Simulation summary

PbSn₂Cd₃As₃Sb₃ (Cm, no. 8)
functional: DFT-LDA
formation energy: 0.04 eV per atom